DFT results

Compound, Space group, Theory, Remark, Result
tetragonal Au₂BrI, "P4̄2₁m, #113", r²SCAN+D3(BJ), -, lattice constant a 4.244 Å; lattice constant c 13.26 Å; density 8.356 g/cm³; mean distance to the nearest neighbour 2.519 Å; shortest distance from I to its first shell of neighbours 2.612 Å; longest distance from I to its first shell of neighbours 2.612 Å
trigonal Mn₂NiPt₉, "P3̄m1, #164", hybrid DFT (HSE06), doubtful, energy of mixing from MnPt3 and NiPt3 in the Pm-3m structure 26.45 meV/atom
orthorhombic LaBrI₂, "Cmcm, #63", B3PW91, -, theoretical smallest direct gap 3.828 eV
TaNb2V2Mo, Cmmm, hybrid DFT (HSE06), -, lowest optical phonon at the zone centre (negative if imaginary) 39.92 cm⁻¹